Calculated properties

PBEsol on rescaled r²SCAN geometries predicts that a free-standing (111) slab, 3.07 nm thick, of scandium trialuminide (Pm-3m) (13-layer slab) (remark: this method missed its lab check on elements' work functions) has a work function of 4.35 eV.

r²SCAN gives oxygen interstitial defect in amorphous In-Ga-Zn oxide of metal composition In:Ga:Zn = 1:1:2 (site that forms a peroxide in charge state 0, with one O bonded to Ga at 1.97 and 2.05 Å and the other to Ga at 1.92 Å and Zn at 1.95 Å) (remark: a learned potential made the glass; not checked against measurements, and a related check on crystals missed; the RPA puts such levels lower in energy; one site in one model; includes a lasting rearrangement of the glass) a transition level below conduction band (0/-2) of 0.65 eV.

ωB97M-V/SMD//B3LYP-D4 with no outer waters predicts that the reaction [Ru(H2O)6]²⁺ + C2H7NO ⇌ [Ru(C2H7NO)(H2O)4]²⁺ + 2 H2O in aqueous solution (ligand, in any protonation state: ethanolamine) (remark: this method missed its lab check; the method's mean absolute error on like measurements is 8.1 log units) has a log10 of the binding constant at 25 °C of 12.2 and a standard Gibbs energy of reaction at 25 °C of -69.7 kJ/mol.

LAK predicts that LuAu3 (Pmmn) (after r2SCAN structural relaxation, unit cell with a < c < b) has a product ρλ of resistivity and mean free path (constant mean free path, along a) of 14.3 ×10⁻¹⁶ Ω m², a product ρλ of resistivity and mean free path (constant mean free path, along b) of 12.8 ×10⁻¹⁶ Ω m², a product ρλ of resistivity and mean free path (constant mean free path, along c) of 18.1 ×10⁻¹⁶ Ω m² and a product ρλ of resistivity and mean free path (constant mean free path, from the conductivity's mean over directions) of 14.7 ×10⁻¹⁶ Ω m².

r²SCAN+rVV10 gives an unsupported 6-cation-layer HfO2 (100) slab cleaved from the antipolar Pbca phase (2 adsorbed NH3 per face per 26 Å² surface unit cell, indices based on a 10.0 × 5.2 × 5.0 Å unit cell) (remark: the same calculation in HSE06 missed its lab check; sensitive to the arrangement of H; the k-mesh can miss a band edge) an ionisation energy (from the bulk band edge, mean of both faces) of 5.40 eV.

ωB97X-D3(BJ) gives gaseous GeCl2(OEt) (name: dichloro(ethoxo)germanium) a Hirshfeld charge on the Ge atom of 0.42 e, a least positive Hirshfeld charge on one Cl atom of -0.15 e, a most positive Hirshfeld charge on one Cl atom of -0.14 e, a Hirshfeld charge on the ethoxo ligand of -0.14 e, a Hirshfeld spin population on the Ge atom of 0.58 and a Hirshfeld spin population on each Cl atom of 0.14.

r²SCAN+rVV10 + harmonic transition-state theory on rescaled rev-vdW-DF2 geometries and vibrations gives H penetration into stepped Mo(321) (the most weakly bound atom of an adsorbed layer of 10.8 H atoms/nm² (6 per cell), with the others left on the surface, from its most stable site on the surface to that up to 2.15 Å deep, no tunneling) (remark: not checked against measurements; a lower route may have been missed) a log10 of the rate constant in s⁻¹ (200 °C) of -2.3, a log10 of the rate constant in s⁻¹ (300 °C) of 0.4 and a log10 of the rate constant in s⁻¹ (400 °C) of 2.3.

HSE06 gives nitrogen replacing oxygen complexed with zinc on the gallium site (N_O–Zn_Ga) in indium gallium zinc oxide (P2/m) (Ga and Zn ordered in rows, charge +3, spin 1/2, on the O site with 1 Ga and 3 In at a mean 2.15 Å, about C1 symmetry, nucleus: Ga with 5 O at 1.85 to 2.23 Å, 3.52 Å from the atom with the most spin) (remark: the isotropic part lacks core polarization) a principal ⁶⁹Ga hyperfine value (smallest in size) of 0.09 MHz, a principal ⁶⁹Ga hyperfine value (middle in size) of 0.22 MHz and a principal ⁶⁹Ga hyperfine value (largest in size) of 1.42 MHz.

ωB97M-V//r²SCAN+rVV10 predicts that the reaction SiH2CH3* → SiH* + CH4(g) (elimination from an adsorbed fragment; the group's CH3 leaves with one of its own H atoms) at two bonded surface atoms (Si-SiH2CH3 and Si-H) on Si(110) surface with all other surface sites capped by H (cell cross-section 1.25 nm² parallel to the surface) (remark: not checked against measurements) has an activation barrier (from the start of the path) of 2.94 eV and a reverse barrier (from the adsorbed products) of 1.10 eV.

optB88-vdW//rev-vdW-DF2 gives the reaction CH3C(N)NC(CH2)CHO* + O* → CH3C(N)NC(CH2)CO* + OH* on Cu(111) (remark: the same calculation in rev-vdW-DF2 missed its lab check) an activation barrier from the separately adsorbed reactants of 0.94 eV.

ωB97M-V//ωB97X-D3(BJ) predicts that the dissociation of TaOCl2⁻ into TaCl2⁻ and O in the gas phase (remark: not checked against measurements; a ground state's spin is unsure) has a dissociation energy at 0 K of 8.29 eV.

r²SCAN+rVV10 predicts that polar orthorhombic HfO2 with Si substituting for 6.25% of the cations (ε = -3% (biaxial), (001) film, Hf30Si2O64 SQS supercell, uniform P reversal, spacer and polar layers trading places) has a volume per cation site (at the transition state) of 31.49 Å³ and a theoretical band gap (at the transition state) of 4.88 eV.